DFT results

At the PBEsol level, tetragonal AgPrSb2 (space group P4/nmm, tetragonal) (remark: doubtful) shows a DOS within ~0.2 eV of E_F of 2.099 states/eV per atom.
At the r2SCAN level, the (101) surface plane of rutile O2V (space group P42/mnm, tetragonal) (film thickness 9.5 Å) shows a DOS within ~0.2 eV of E_F of 0.272 states/eV per atom, a spin polarisation near the Fermi level of 100 % and a largest local spin magnetic moment μ_spin of 1.290 μ_B.